[HSE06] PbBi2ZrO6 (R3), on the lattice of CaBi2ZrO6: average nearest-neighbour interatomic distance = 2.174 Å, average distance from the Pb site to its 6 nearest neighbors = 2.515 Å
[OFR2] ZrIr2Pd (P4/mmm): mean density of states in a window of roughly ±0.2 eV centred on E_F = 0.650 states/eV per atom, average Fermi velocity = 4.792 10⁵ m/s